[rev-vdW-DF2] dissociation of adsorbed Mo(acac)3 into adsorbed Mo(acac)2 and adsorbed acac on Mo(110), acac: acetylacetonate (remark: this method puts whole depositions too far uphill): reaction energy at infinite separation of the adsorbed species = -1.11 eV
[optB88-vdW//rev-vdW-DF2] the reaction CHCHC(O)CHCCHC* → CCHC(O)CHCCHC* + H* on Ru(0001) (remark: not checked against measurements): reaction energy at infinite separation of the adsorbed species = -0.32 eV
[HSE06-D3(BJ)//r2SCAN+rVV10] clean Ge(001)-(2×1) surface, reaction Ga (adatom) + Ge (top layer) → Ga (top layer) + Ge (adatom) (an adatom's exchange into the top layer), cell cross-section 2.56 nm² parallel to the surface (remark: not checked against measurements): ΔrE = 0.37 eV
[optB88-vdW//rev-vdW-DF2] SiCl2F2(ads) → SiCl2F(ads) + F(ads) on Si-terminated PtSi(011) (axes b < a < c) (remark: not checked against measurements): reaction energy at infinite separation of the adsorbed species = -1.15 eV